Computed values

When Ge on the La site complexed with an O self-interstitial in hexagonal La2O3 [P-3m1] (charge -1, C1 but nearly Cs symmetry, local vibrational mode: the 4th highest of 5, mostly of atoms other than the defect's O) is calculated with r²SCAN (remark: its lab check passed, but had no case like this; the structure may be metastable in r2SCAN; the structure changed as it relaxed), the harmonic frequency is 636 cm-1 and the localized-mode frequency in the harmonic approximation with an O at 2.88 Å from the defect's O labeled as ¹⁸O rather than ¹⁶O is 610 cm-1. When a Ga vacancy decorated with H near the interface of a SiO2 overlayer on the polar faces of GaN (3.3 Å into the GaN from its (0001) gallium-face interface with SiO2 (interface 1)) is calculated with HSE06 (remark: one site in one model; this method missed its lab check), the thermodynamic charge transition level ε(0/-1) referenced to the GaN valence band maximum is 1.06 eV and the thermodynamic charge transition level ε(-1/-2) referenced to the GaN valence band maximum is 1.53 eV. When a C atom (in C9H21O3Ti; bonded to 3 H and C; one of 6 alike) of the adsorbed product of the step N-H* + Ti(OiPr)4 → N-Ti(OiPr)3* + iPrOH on Si3N4(0001) (β phase, NH2: 6.0 nm⁻², NH: 6.0 nm⁻²) (surface concentration Γ = 0.67 nm⁻²) is calculated with r2SCAN ΔSCF on r2SCAN+rVV10 geometries (remark: not checked against measurements; the product may have lower forms), the initial-state part of the C 1s shift (relative to C bonded to 3 H and C in gaseous Ti(OiPr)4) is -0.13 eV. We ran r2SCAN+rVV10 on HfO2:(Ba,Mo) in the polar Pca2₁ phase, on 6.25% and 6.25% of cation sites respectively (zero external stress, random alloy modelled by one Hf28Ba2Mo2O64 SQS) and found that its mean polar off-site displacement of the anion sublattice from fluorite is 0.264 Å.